Crystal  System  Functional  Remark  Adsorption energy (against half a free Al2Me6 molecule) [eV]
AlMe3 adsorbed on fluorinated MgO(111), with 13.1 bridging F per nm²  molecular adsorption, coverage 1.09 nm⁻²  rev-vdW-DF2//r2SCAN+rVV10  not checked against measurements  0.09